Li4Ag4SO3 (Imm2)
functional: DFT-PBE
computed band-gap energy: 1.13 eV

half-Heusler LuPtBi (F-43m), (110) surface, 4.7 Å film
functional: DFT-PBE
mean nearest-neighbour distance: 2.725 Å
slab thickness d between the centres of the outermost atoms: 2.869 Å
closest atom–atom distance: 2.639 Å